DFT results

SOBr2 in P21/m, no. 11 was studied in PBEsol+D3 (remark: doubtful: it relaxed to a cell whose proportions differ from the given one's by over 8%), where its volume equals 23.9 Å^3/atom.
Within r2SCAN, Sc2RuCo in P4/mmm, no. 123 is found to have an e-ph resistivity at room temperature (I ∥ ab) of 4.866 μΩ cm, a phonon contribution to the c-axis resistivity at room temperature of 4.083 μΩ cm, a λep of 0.121 and an electron mean free path at room temperature of 26.96 nm.
GaAlBN3 in Imm2 was studied in r2SCAN, where its volume equals 9.1 Å^3/atom.
Within LDA, MoRuIrO6 in P3m1 (+1% biaxial strain in the (0001) plane, other dimensions held) is found to have a total magnetic moment per atom of 0.20 μ_B/atom.
Within HSE12s, Sr2Zn2Al in Immm, no. 71 is found to have a lowest zone-center optical phonon frequency (negative if imaginary) of 81.46 cm⁻¹.
K2CoF2Br2 in C2/m (-1% biaxial strain in the (001) plane) was studied in r2SCAN (remark: doubtful: the cells may be in different spin or electronic states, so their differences needn't come from the stated change), where its E(ε) − E(0) equals 2.440 meV atom⁻¹ and its avg. in-plane stress (+ = tension) equals -0.116 GPa.
Within SevenNet-l3i5 (machine-learned potential), SrCu2O3 in Cmmm (at 15 GPa) is found to have a volume of 11.7 Å^3/atom.
Within HSE06, Li3NbO4 in I-42m is found to have a compression modulus of 64 GPa.
Within HSE06, CaAuO2 in C2/m is found to have a calculated band gap of 2.48 eV.
Within HSE06, CdZn3Te4 in P3m1, no. 156 is found to have a calculated band gap of 1.84 eV.
Within r2SCAN, TiV in Cmmm, no. 65 (keeping the TiNb lattice) is found to have a DOS near EF (about ±0.2 eV) of 0.792 states/eV per atom, a ⟨vF⟩ of 2.793 10⁵ m/s, a spin polarisation near the Fermi level of -69.84 % and a maximum spin magnetic moment on a single atom of 2.158 μB.
Mo3Al in Cmcm was studied in EAM (force field), where its volume equals 16.2 Å^3/atom.
TiVC in I-42d, no. 122 was studied in r2SCAN+SOC, where its formation energy per atom equals -0.67 eV/atom.
Within OFR2, LaScNi2Sn2 in P-3m1 (at 2 GPa) is found to have a volume of 20.0 Å^3/atom.
KTlPb2Cl6 in R3, no. 146 ((10-10)-plane biaxial strain: +3%) was studied in PBEsol, where its lowest zone-center optical phonon frequency (negative if imaginary) equals 38.20 cm⁻¹, its average electronic part of the relative permittivity equals 3.860 and its mean long-wavelength refractive index equals 1.965.
Fr2KLuI6 in Fm-3m, no. 225 was studied in HSE06, where its calculated minimum vertical band gap equals 4.506 eV.